## (210) twin boundary of MnP-structured NiSi
DFT (PBEsol) results
remark: not checked against measurements
interfacial work of separation: 3.45 J/m^2

## the (31-43) twin boundary in hcp Os
RPBE results
remark: not checked against measurements
interfacial work of separation: 4.67 J/m^2

## the CsCl-type RuAl(110) / 7.9 N atoms per nm² / CsCl-type RuAl(110) junction, listed from the bottom up, close-packed rows parallel
DFT (PBEsol) results
remark: the same calculation in r2SCAN missed its lab check; an idealized interface; a lower structure may exist
separation energy per unit area at the weakest plane: 3.13 J/m^2

## Σ3 (110)/(114)[11̄0] asymmetric tilt GB in B1-TiC
DFT (PBEsol) results
remark: not checked against measurements; may depend on the cell's size
interfacial work of separation: 5.09 J/m^2

## the fcc Al(111) / 8 O atoms per nm² / fcc Al(111) junction, listed from the bottom up, close-packed rows parallel, the two leads aligned
r2SCAN meta-GGA results
remark: this method missed its lab check; an idealized interface
separation energy per unit area at the weakest plane: 0.87 J/m^2

## (101̄2)[12̄10] STGB in hcp Hf
RPBE results
remark: not checked against measurements
interfacial work of separation: 3.19 J/m^2

## the (311) twin boundary in C11b WSi2
RPBE results
remark: not checked against measurements
interfacial work of separation: 2.84 J/m^2

## the Σ5 (310)[001] symmetric tilt grain boundary in diamond-cubic Ge
DFT (PBEsol) results
remark: not checked against measurements
interfacial work of separation: 1.86 J/m^2

## Σ5 (001) twist grain boundary in rock-salt TiN
RPBE results
remark: not checked against measurements; the cut leaves faces that lie above the crystal's plain ones
interfacial work of separation: 0.75 J/m^2

## Σ9 (221)[1-10] symmetric tilt grain boundary in CsCl-type NiAl
RPBE results
remark: not checked against measurements; a lower structure may exist; the cut leaves faces that lie above the crystal's plain ones
interfacial work of separation: 3.27 J/m^2

## the Σ37 (750)[001] symmetric tilt grain boundary in fcc Rh
r2SCAN meta-GGA results
remark: not checked against measurements
interfacial work of separation: 3.96 J/m^2

## contact between two (111) faces of Al₃Sc in the L12 structure with 8.1 nitrogen atoms per square nanometer in between, bottom layer named first, in-plane close-packed rows parallel, upper lead aligned with lower lead
r2SCAN meta-GGA results
remark: this method missed its lab check; an idealized interface; the parted faces rebuild; a lower structure may exist
separation energy per unit area at the weakest plane: 2.44 J/m^2

## the (311) twin boundary in β-Sn
RPBE results
remark: not checked against measurements; the work of separation may be too high; the cut leaves faces that lie above the crystal's plain ones; may depend on the cell's size; the boundary is a wide layer
interfacial work of separation: 0.50 J/m^2

## the (31-44) twin boundary in hcp Re
RPBE results
remark: not checked against measurements; may depend on the cell's size
interfacial work of separation: 4.99 J/m^2

## Σ59(553)[11̄0] symmetric tilt GB in fcc Au
RPBE results
remark: not checked against measurements
interfacial work of separation: 0.82 J/m^2

## Σ = 19 (532)[1̄11] symmetrical tilt GB in fcc Ag
r2SCAN meta-GGA results
remark: not checked against measurements
interfacial work of separation: 1.60 J/m^2